Compound	Space group	System	Method	Remark	Result
GaSb	-	substitutional Li impurity at the Ga site, chemical potentials referenced to the elemental phases	HSE	an unsure finite-size correction; not checked against measurements	midgap formation energy 0.44 eV; defect charge state q (E<sub>F</sub> at midgap) -2 e; energy of formation for net charge -1 with the electron chemical potential at the VBM 1.04 eV; energy of formation for net charge -2 with the electron chemical potential at the VBM 1.32 eV
ordered Mg<sub>0.75</sub>Cd<sub>0.25</sub>Te	P-43m, no. 215	N interstitial, chemically ordered alloy, elemental reservoirs (Δμ<sub>i</sub> = 0 for all species)	rev-vdW-DF2 with HSE06 band edges	a lower state may be missing; not checked against measurements	midgap formation energy 2.44 eV; defect charge state q (E<sub>F</sub> at midgap) -1 e